Cu3AgLa2As4 (space group P-4m2), neutral Cu-site vacancy (V_{Cu}) (4-fold site), relative to the pure elements, supercell of 30 atoms
functional: MACE-MPA-0 (machine-learned potential)
formation enthalpy: -0.11 eV

KIO3 (space group R3), neutral K-site vacancy (V_{K}) (12-fold site), relative to the pure elements, supercell of 40 atoms
functional: SevenNet-l3i5 (machine-learned potential)
formation enthalpy: 3.96 eV

Al5GaP3As3 (space group Pm), neutral As-site vacancy (V_{As}) (site 1 of 3), relative to the pure elements, supercell of 24 atoms
functional: PET-OMat-S+D3(BJ) (machine-learned potential)
formation enthalpy: 3.63 eV

ordered Sn0.5Ge0.5O2 (space group C2/m), neutral Ge-site vacancy (V_{Ge}), relative to the pure elements, supercell of 36 atoms
functional: r²SCAN+rVV10
remark: doubtful: it includes the strain energy of another functional's geometry
formation enthalpy: 11.59 eV

NbHf3C2Si2 (space group P3m1), neutral Hf-on-Nb antisite defect (Hf_{Nb}), relative to the pure elements, supercell of 32 atoms
functional: optB88-vdW
remark: doubtful: it includes the strain energy of another functional's geometry
formation enthalpy: -0.65 eV

Sn2Ni3Sb2 (space group P1), neutral Sb-on-Sn antisite defect (Sb_{Sn}) (6-fold site), relative to the pure elements, supercell of 35 atoms
functional: HSE06
remark: doubtful: it includes the strain energy of another functional's geometry
formation enthalpy: 0.21 eV

Sr3Au4Cu2 (space group C2/m), neutral O interstitial, 27-atom cell, from the pure elements
functional: MACE-MPA-0 (machine-learned potential)
formation enthalpy: -2.74 eV

W3NbSSe7 (space group Pm), neutral Se-on-W antisite defect (Se_{W}) (site 2 of 3), relative to the pure elements, supercell of 24 atoms
functional: rev-vdW-DF2
remark: doubtful: it includes the strain energy of another functional's geometry
formation enthalpy: 4.58 eV

ZrLaGe (space group P4/nmm), neutral native Zr interstitial (Zr_{i}), relative to the pure elements, supercell of 24 atoms
functional: r²SCAN+D3(BJ)+SOC
remark: doubtful: it includes the strain energy of another functional's geometry
formation enthalpy: 2.20 eV

ZrCl, neutral Cl-site vacancy (V_{Cl}) in a sheet, 36-atom cell, Zr-rich growth conditions
functional: SOGGA
remark: doubtful: it includes the strain energy of another functional's geometry
formation enthalpy: 1.11 eV

NiPdCo2Te6 (space group R3), neutral Pd-on-Co antisite defect (Pd_{Co}) (next to 1 Pd and 6 Te), relative to the pure elements, supercell of 30 atoms
functional: HSE06
remark: doubtful: it includes the strain energy of another functional's geometry
formation enthalpy: -0.80 eV

ordered GaP0.5Sb0.5 (space group P1), neutral Ga-on-Sb antisite defect (Ga_{Sb}) (site 1 of 2), relative to the pure elements, supercell of 32 atoms
functional: r²SCAN+SOC
remark: doubtful: it includes the strain energy of another functional's geometry
formation enthalpy: 1.34 eV

Al2Ti5CN2 (space group R-3m), neutral Ti-site vacancy (V_{Ti}) (next to 3 N), relative to the pure elements, supercell of 40 atoms
functional: r2SCAN
formation enthalpy: 3.41 eV

GaNi8Y3 (space group Cm), neutral Y-site vacancy (V_{Y}) (next to 3 Ga, 12 Ni and 1 Y), relative to the pure elements, supercell of 36 atoms
functional: r²SCAN+SOC
remark: doubtful: it includes the strain energy of another functional's geometry
formation enthalpy: 1.62 eV

ZnPt2Y (space group P4/mmm), neutral Pt-site vacancy (V_{Pt}), relative to the pure elements, supercell of 32 atoms
functional: r2SCAN
formation enthalpy: 1.73 eV

vacancy-ordered double perovskite ZrRb2Cl6, neutral Rb-site vacancy (V_{Rb}), relative to the pure elements, supercell of 36 atoms
functional: LDA
remark: doubtful: it includes the strain energy of another functional's geometry
formation enthalpy: 5.64 eV

CuPd2Ca2 (space group Immm), neutral Ca-site vacancy (V_{Ca}), relative to the pure elements, supercell of 30 atoms
functional: HSE06
remark: doubtful: it includes the strain energy of another functional's geometry
formation enthalpy: 2.36 eV

In7Mg (space group Fm-3m), neutral native Mg interstitial (Mg_{i}), 32-atom cell, Mg-rich growth conditions
functional: PET-OMAD-S (machine-learned potential)
formation enthalpy: 0.84 eV

ordered Ge0.5Si6.5C (space group Cm), neutral Si-site vacancy (V_{Si}) (site 4 of 10), relative to the pure elements, supercell of 32 atoms
functional: SG4
remark: doubtful: it includes the strain energy of another functional's geometry
formation enthalpy: 1.33 eV

Y3MgN (space group Pm-3m), neutral Mg-on-Y antisite defect (Mg_{Y}), relative to the pure elements, supercell of 40 atoms
functional: LDA
remark: doubtful: it includes the strain energy of another functional's geometry
formation enthalpy: 1.18 eV

SrRh2P2 (space group P3221), neutral Rh interstitial, 30-atom cell, from the pure elements
functional: LDA
remark: doubtful: it includes the strain energy of another functional's geometry
formation enthalpy: 1.00 eV

SnTi2Ba3O9 (space group P-3m1), neutral Ba-site vacancy (V_{Ba}) (site 2 of 2), relative to the pure elements, supercell of 30 atoms
functional: SCAN
remark: doubtful: it includes the strain energy of another functional's geometry
formation enthalpy: 9.76 eV

Ga3As2Sb (space group R3), neutral Ga vacancy (site 1 of 4), 24-atom cell, from the pure elements
functional: WC
formation enthalpy: 2.06 eV

Al5RhZr (space group P4/mmm), neutral native Rh interstitial (Rh_{i}), relative to the pure elements, supercell of 28 atoms
functional: BLYP
remark: doubtful: it includes the strain energy of another functional's geometry
formation enthalpy: -0.63 eV

Cs2BrClF2 (space group I4mm), neutral Cl-on-Br antisite, 30-atom cell, from the pure elements
functional: SevenNet-l3i5+D3(BJ) (machine-learned potential)
formation enthalpy: 0.29 eV

SnGe2Si4 (space group Imm2), neutral Sn-site vacancy (V_{Sn}) (next to 2 Ge and 2 Si), relative to the pure elements, supercell of 28 atoms
functional: r2SCAN
formation enthalpy: 2.77 eV

TaCaBa2O6 (space group C2/m), neutral Ba-site vacancy (V_{Ba}), relative to the pure elements, supercell of 30 atoms
functional: r²SCAN+SOC
remark: doubtful: it includes the strain energy of another functional's geometry
formation enthalpy: 9.83 eV

PtSn2HfS8 (space group P3m1), neutral Sn-on-S antisite defect (Sn_{S}) (site 7 of 8), relative to the pure elements, supercell of 36 atoms
functional: optPBE-vdW
remark: doubtful: it includes the strain energy of another functional's geometry
formation enthalpy: 1.52 eV

Al2Pd4Mg3 (space group P-3m1), neutral Mg-on-Al antisite defect (Mg_{Al}), relative to the pure elements, supercell of 36 atoms
functional: HSE06
remark: doubtful: it includes the strain energy of another functional's geometry
formation enthalpy: 0.41 eV

Al2CO (space group P-4m2), neutral C-site vacancy (V_{C}), relative to the pure elements, supercell of 32 atoms
functional: PBEsol
formation enthalpy: 2.40 eV

Ga6N2PAs3 (space group P1), neutral O interstitial, 24-atom cell, from the pure elements
functional: LDA
remark: doubtful: it includes the strain energy of another functional's geometry
formation enthalpy: -2.02 eV

Hf2RhAu3 (space group P4mm), neutral Rh-on-Au antisite (next to 5 Au and 5 Hf), 24-atom cell, from the pure elements
functional: PBEsol
remark: doubtful
formation enthalpy: -0.52 eV